Simulation summary

At the rev-vdW-DF2 level, BiAlSb2Te6 (space group R3m) (+2.4% biaxial strain in the (0001) plane) shows a volume of 32 Å³/atom.